DFT-r2SCAN run on MnFeS₂ [Pmc2₁, #26] finished: ρ_calc = 3.60 g/cm^3, E_compound − E_competing phases = 36 meV per atom, atomisation energy per atom = 4.25 eV atom⁻¹
DFT-r2SCAN run on Cs₂K₃Cu₇P₄ [P3m1, #156] finished: ρ_calc = 3.90 g/cm^3, E_compound − E_competing phases = 16 meV per atom, atomisation energy per atom = 3.14 eV atom⁻¹
r2SCAN+U run on LiVTe₂O₉ [P1̄, #2] finished: ρ_calc = 4.61 g/cm^3
DFT-r2SCAN run on LiNiInSn [F4̄3m, #216] finished: ρ_calc = 7.50 g/cm^3, atomisation energy per atom = 3.16 eV atom⁻¹, density of states at the Fermi level = 0.29 per eV per atom
DFT-r2SCAN run on Ti₂Mn₄Au₃ [P4/nmm, #129] finished: ρ_calc = 10.46 g/cm^3, E_compound − E_competing phases = 30 meV per atom, atomisation energy per atom = 3.95 eV atom⁻¹, density of states at the Fermi level = 0.41 per eV per atom
DFT-r2SCAN run on Rb₈LaFe [P3̄m1, #164] finished: ρ_calc = 2.00 g/cm^3, E_compound − E_competing phases = 101 meV per atom, atomisation energy per atom = 1.36 eV atom⁻¹, density of states at the Fermi level = 0.72 per eV per atom
DFT-r2SCAN run on ZnSO4·H2O [C2/c] finished: ρ_calc = 3.36 g/cm^3, E_compound − E_competing phases = -27 meV per atom, atomisation energy per atom = 4.02 eV atom⁻¹ [lab value: density = 3.2 g/cm³ (298 K)]
DFT-PBE run on CsLiF₂ [Fd3̄m, #227] finished: ρ_calc = 3.94 g/cm^3, E_compound − E_competing phases = 101 meV per atom, atomisation energy per atom = 3.86 eV atom⁻¹